First-principles data

r²SCAN predicts that Au$_{3}$IrY$_{4}$ [P4/mmm] has a nearest-neighbour bond length d(Y–Ir) of 2.99 Å and a nearest-neighbour bond length d(Y–Au) of 3.07 Å.
r²SCAN gives Ta5Cu [Cmmm] a nearest-neighbour bond length d(Ta–Cu) of 2.76 Å and a Ta–Ta nearest-neighbor distance of 2.76 Å.
r²SCAN predicts that In$_{2}$SnSrZn [I4mm] has a nearest-neighbour bond length d(Zn–Sn) of 2.62 Å, a nearest-neighbour bond length d(Zn–In) of 2.75 Å and a nearest-neighbour bond length d(Sr–Sn) of 3.58 Å.
r²SCAN gives Ni$_{3}$RuY$_{4}$ [P4/mmm] a nearest-neighbour bond length d(Y–Ni) of 2.91 Å and a nearest-neighbour bond length d(Y–Ru) of 2.92 Å.
r2SCAN+U+rVV10 gives AgCl$_{6}$W [P-1] a nearest-neighbour bond length d(W–Cl) of 2.33 Å and a nearest-neighbour bond length d(Ag–Cl) of 2.65 Å.
r²SCAN gives RaSi(PO4)2 [C2/m] a nearest-neighbour bond length d(P–O) of 1.52 Å, a nearest-neighbour bond length d(Si–O) of 1.73 Å and a nearest-neighbour bond length d(Ra–O) of 2.84 Å.
r²SCAN gives Mn3CoAs2 [P-4m2] a nearest-neighbour bond length d(Co–As) of 2.51 Å and a nearest-neighbour bond length d(Mn–As) of 2.51 Å.
r²SCAN gives F$_{6}$SnYb [R-3] a nearest-neighbour bond length d(Sn–F) of 2.02 Å and a nearest-neighbour bond length d(Yb–F) of 2.24 Å.
r²SCAN gives AuPdSi [F-43m] a nearest-neighbour bond length d(Au–Si) of 2.52 Å and a nearest-neighbour bond length d(Pd–Si) of 2.52 Å.
r²SCAN gives ClHKORb [P2$_{1}$/m] a nearest-neighbour bond length d(O–H) of 0.96 Å, a nearest-neighbour bond length d(Rb–O) of 2.68 Å, a nearest-neighbour bond length d(K–O) of 2.78 Å and a nearest-neighbour bond length d(H–Cl) of 2.99 Å.
r²SCAN predicts that Ba$_{2}$O$_{4}$Pd [I4/mmm] has a nearest-neighbour bond length d(Pd–O) of 2.03 Å and a nearest-neighbour bond length d(Ba–O) of 2.67 Å.
r²SCAN predicts that Ag$_{2}$O$_{4}$Ru [Pnma] has a nearest-neighbour bond length d(Ru–O) of 1.76 Å and a nearest-neighbour bond length d(Ag–O) of 2.34 Å.
r²SCAN gives Ba$_{12}$InPd$_{6}$ [Im-3] a Pd–Pd nearest-neighbor distance of 2.74 Å, a nearest-neighbour bond length d(Ba–Pd) of 3.16 Å and a nearest-neighbour bond length d(Ba–In) of 4.14 Å.
r²SCAN gives Mn$_{9}$Mo$_{2}$Sc [C2] a Mn–Mn nearest-neighbor distance of 2.37 Å, a nearest-neighbour bond length d(Mo–Mn) of 2.79 Å and a nearest-neighbour bond length d(Sc–Mn) of 2.82 Å.
r²SCAN predicts that Pd$_{6}$SnTe$_{2}$ [I4mm] has a nearest-neighbour bond length d(Pd–Te) of 2.61 Å, a nearest-neighbour bond length d(Pd–Sn) of 2.80 Å and a Pd–Pd nearest-neighbor distance of 2.82 Å.
r²SCAN predicts that KAl(CO3)2 [R-3] has a nearest-neighbour bond length d(C–O) of 1.28 Å, a nearest-neighbour bond length d(Al–O) of 1.90 Å and a nearest-neighbour bond length d(K–O) of 2.71 Å.
r²SCAN gives Pb3P4O13 [P-1] a nearest-neighbour bond length d(P–O) of 1.49 Å and a nearest-neighbour bond length d(Pb–O) of 2.43 Å.
r²SCAN gives CrMnP$_{2}$ [Pmc2$_{1}$] a nearest-neighbour bond length d(Mn–P) of 2.36 Å and a nearest-neighbour bond length d(Cr–P) of 2.39 Å.
r2SCAN+U gives NaNi$_{2}$NpO$_{6}$ [R3] a nearest-neighbour bond length d(Ni–O) of 2.01 Å, a nearest-neighbour bond length d(Np–O) of 2.01 Å and a nearest-neighbour bond length d(Na–O) of 2.24 Å.
r²SCAN predicts that Au$_{2}$La$_{3}$Mg$_{3}$Pt [P-62m] has a nearest-neighbour bond length d(Mg–Pt) of 2.77 Å, a nearest-neighbour bond length d(Mg–Au) of 3.09 Å and a nearest-neighbour bond length d(La–Au) of 3.17 Å.
r²SCAN predicts that AgCd2TeO6 [P1] has a nearest-neighbour bond length d(Te–O) of 1.91 Å, a nearest-neighbour bond length d(Ag–O) of 2.13 Å and a nearest-neighbour bond length d(Cd–O) of 2.17 Å.
r2SCAN+rVV10 predicts that C$_{7}$H$_{10}$Cl$_{2}$F$_{6}$N$_{3}$O$_{4}$P$_{3}$ [P2$_{1}$] has a nearest-neighbour bond length d(C–H) of 1.08 Å, a nearest-neighbour bond length d(C–F) of 1.35 Å, a nearest-neighbour bond length d(C–O) of 1.43 Å, a nearest-neighbour bond length d(P–N) of 1.57 Å, a nearest-neighbour bond length d(P–O) of 1.57 Å and a nearest-neighbour bond length d(P–Cl) of 2.01 Å.
r²SCAN gives FeNiAs6 [C2/m] a nearest-neighbour bond length d(Fe–As) of 2.31 Å and a nearest-neighbour bond length d(Ni–As) of 2.36 Å.
r2SCAN+rVV10 gives C18H18N4O4 [P-1] a nearest-neighbour bond length d(C–H) of 1.08 Å, a nearest-neighbour bond length d(O–N) of 1.23 Å, a nearest-neighbour bond length d(C–N) of 1.27 Å and a C–C nearest-neighbor distance of 1.38 Å.